First-principles data

According to r2SCAN, ScCu₄Zn₈ [I4/mmm] has a formation energy of -0.20 eV per atom.

According to r²SCAN+rVV10, KTlCO3 [P-3m1] has a formation energy of -1.59 eV per atom.

At the r²SCAN+rVV10 level, Sr₃Ge₂B₆O₁₆ [P-1] shows a formation energy of -2.73 eV per atom.

At the r²SCAN+rVV10 level, BiCuSb₁₄Te₂₄ [Cm] shows a formation energy of -0.12 eV per atom.

At the HSE06 level, NaBiTi₂O₆ [R3] shows a formation energy of -2.49 eV per atom.

According to PBEsol, Ni₄Ga₃Ge [R3] has a formation energy of -0.43 eV per atom.

At the r2SCAN level, BaMgF4 [Cmcm] shows a formation energy of -4.03 eV per atom.

According to r2SCAN, TiMnSb [P4/nmm] has a formation energy of -0.40 eV per atom.

According to r2SCAN, NaBa₃NbO₆ [R-3c] has a formation energy of -2.92 eV per atom.

According to r2SCAN, Hf₂PbC [P6₃/mmc] has a formation energy of -0.72 eV per atom.

According to r2SCAN, CrB-type LaGa [Cmcm] has a formation energy of -0.69 eV per atom.

According to r2SCAN, Rh₂TaGa [Fm-3m] has a formation energy of -0.59 eV per atom.